First-principles data

reaction (CH3)2NNH2* → N(CH3)2* + NH2* on Ir(111) precovered with 1.9 (MeCp) per nm², cell cross-section 1.61 nm^2 by harmonic transition-state theory on RPBE//rev-vdW-DF2 (remark: any barrier to entering the layer is left out; may be too fast, as any rise to the separated fragments isn't counted) => common logarithm of the reaction probability per surface collision from the gas phase at 300 °C, layer blocking not included -10.9
reaction Ru(hfac)2(CO)2* → Ru(hfac)2(CO)* + CO* on Ru(0001) precovered with 5.0 H per nm², 1.59 nm² cell, hfac: hexafluoroacetylacetonate by harmonic transition-state theory on RPBE//rev-vdW-DF2 (remark: the search may have missed a lower arrangement of the layer; any barrier to entering the layer is left out; may be too fast, as any rise to the separated fragments isn't counted) => common logarithm of the reaction probability per surface collision from the gas phase at 300 °C, layer blocking not included -20.2
the reaction CH3OH* → CH3O* + H* on Mo(110) precovered with 6.2 I per nm², 1.12 nm² cell by harmonic transition-state theory on RPBE//rev-vdW-DF2 (remark: any barrier to entering the layer is left out) => common logarithm of the reaction probability per surface collision from the gas phase at 300 °C, layer blocking not included -10.1